Q: What does HSE06 give for MgY2In (space group Immm)?
A: The mean density of states in a window of roughly ±0.4 eV centred on EF is 0.526 states/eV per atom and the highest Γ-point phonon frequency of the simulation cell is 230.5 cm-1.

Q: What does r²SCAN give for LuSi (space group Cmcm)?
A: The mean density of states in a window of roughly ±0.2 eV centred on EF is 0.416 states/eV per atom, the ⟨vF⟩ is 5.410 10⁵ m/s, the intraband plasma frequency ωp (isotropic average) is 4.255 eV and the mean ρ0 × λ over crystal directions is 16.03 10⁻¹⁶ Ω m².

Task: estimate the r²SCAN result for monoclinic Ga2Se3 (+1.6% biaxial strain in the (001) plane, other dimensions held).
Answer: total (electronic + ionic) dielectric constant 10.5

Task: estimate the DD-r2SCANH result for InAlGa2Sb4 (space group Amm2).
Answer: calculated direct band gap 0.755 eV

Q: What does r2SCAN+rVV10 give for FeCo2Rh (space group I-4m2) (at 4 GPa)?
A: The mean density of states in a window of roughly ±0.2 eV centred on EF is 0.708 states/eV per atom, the ⟨vF⟩ is 3.915 10⁵ m/s, the spin polarisation of the electronic states near the Fermi level is -58.44 % and the maximum local spin moment is 3.034 μ_B.

Task: estimate the r²SCAN result for NaBaZr2O6 (space group P4/mmm).
Answer: heat of formation -3.06 eV atom⁻¹

Task: estimate the rev-vdW-DF2 result for Nb3CN2 (space group Amm2).
Answer: heat of formation -1.03 eV atom⁻¹

Task: estimate the sX-LDA result for CsKPdC2 (space group P3m1).
Answer: lowest zone-center optical phonon frequency (negative if imaginary) 39.57 cm-1

Task: estimate the r²SCAN result for Cs3KS2 (space group P-4m2).
Answer: average electron effective mass 0.37 m_0

Task: estimate the PET-OMAD-S (machine-learned potential) result for Al2H5F (space group C2).
Answer: transverse elastic wave velocity in the polycrystal 4.821 km s⁻¹ and ΘD (elastic) 754.9 K

Task: estimate the HSE06 result for HfZrS2Se2 (space group C2/m).
Answer: calculated VBM–CBM gap 1.15 eV

Q: What does optB88-vdW give for YW2Si2C (space group P4/mmm)?
A: The mean density of states in a window of roughly ±0.2 eV centred on EF is 0.425 states/eV per atom.